Sn4PbGeSi2 [I-4]
functional: vdW-DF-cx
volume: 30.2 Å³/atom

rhombohedral LaFeO3, uniaxially strained by -3% along [0001], zero transverse strain
functional: hybrid DFT (HSE06)
remark: doubtful
theoretical band gap: 1.66 eV